crystal	symmetry	system	functional	remark	result
amorphous 2:1:3 indium-gallium-zinc oxide	-	mean spectrum of 8 random O atoms, defect-free, quenched sample 6, 1 eV broadening, energy scale calibrated to ZnO's measured peak	r2SCAN with half a core hole	not checked against measurements; a learned potential made the glass	O K-edge XANES peak height (absolute cross section, peak 1 of 2) 0.92 Mb; σ_abs at O K-edge peak 2 of 2 0.97 Mb
monoclinic ZrO2	P21/c	Cl on O's site next to a vacancy of O, charge +2, spin 1/2, on the O site with 3 Zr at a mean 2.09 Å and the O site with 3 Zr at a mean 2.09 Å, about C1 symmetry, nucleus: Zr with 6 O at 2.03 to 2.28 Å, 3.48 Å from the atom with the most spin	DD-PBE0 on HSE06 geometries	-	N↑ − N↓ in the atom's Voronoi cell 0.224 electrons